DFT results

GGA-PBE gives In₂AlAs₃ [Cmc2₁] (remark: doubtful: the gap is so narrow that the bands may be crossed or inverted) a computed band gap of 0.1 eV.

DFT-LDA predicts that a (100) slab of ordered Ta₀.₅Nb₀.₅Te₄ [P422] (13.0-Å-thick slab) has a computed band gap of 0.0 eV.

rev-vdW-DF2 predicts that a two-dimensional structure of ordered Sn₀.₅Ge₀.₅Se₀.₇₅Te₀.₂₅ [Pm] (1L) has a computed band gap of 0.7 eV.

GGA-PBEsol predicts that a (101̄0) slab of WZ InP (3.6-Å-thick slab) (remark: doubtful: it includes the strain energy of another functional's geometry) has a surface energy of 0.5 J m⁻². Measurements on InP (F-43m) find a surface energy of 0.86 J/m² ((110) face, fracture surface energy).